When Cu<sub>2</sub>TiN<sub>2</sub> (#164) is calculated with PBEsol, the elastic modulus C<sub>33</sub> is 236.4 GPa, the elastic modulus C<sub>44</sub> is 89.67 GPa, the Poisson's ratio ν<sub>H</sub> in the Hill approximation is 0.291, the aggregate compressional wave velocity V<sub>P</sub> is 6.939 km/s, the S-wave velocity of the polycrystalline material is 3.769 km/s and the Debye temperature (elastic) is 583.1 K.
We ran WC on TaMn<sub>2</sub>B<sub>4</sub> (#71) (remark: doubtful: it includes the strain energy of another functional's geometry) and found that its formation energy is -0.6 eV per atom.
We ran PET-OMat-S (machine-learned potential) on ordered ScTe<sub>0.5</sub>S<sub>0.5</sub> (#166) (remark: without LO-TO splitting) and found that its highest-frequency Γ mode without LO–TO splitting is 327 cm-1.
We ran PBEsol on AgTmSe<sub>2</sub> (#166) (same cell size and shape as NaTmSe<sub>2</sub>) and found that its average nearest-neighbor distance is 2.904 Å and its avg. NN distance at the Ag site (6 neighbors) is 2.921 Å.